Crystal & Space group & System & Method & Remark & Initial-state Ge 2p binding-energy shift from the perfect crystal (one atom 0.6 Å from the defect's centre) [eV] & Initial-state Ge 2p binding-energy shift from the perfect crystal (mean over 3 atoms 2.5 Å from the defect's centre) [eV] & Initial-state Ge 2p binding-energy shift from the perfect crystal (mean over 3 atoms 4.0 Å from the defect's centre) [eV] & Initial-state Ge 2p binding-energy shift from the perfect crystal (mean over 3 atoms 4.1 Å from the defect's centre) [eV] & Initial-state Ge 2p binding-energy shift from the perfect crystal (mean over 3 atoms 4.6 Å from the defect's centre) [eV] & Initial-state Ge 2p binding-energy shift from the perfect crystal (one atom 4.8 Å from the defect's centre) [eV] \\
\hline
diamond-cubic Ge & Fd-3m & Sn on Ge's site next to interstitial H, at the measured lattice, charge -1 & r²SCAN & such values missed their lab check; one k-point can split like atoms by about 0.3 eV & -0.70 & -0.39 & -0.28 & -0.42 & -0.16 & -0.20 \\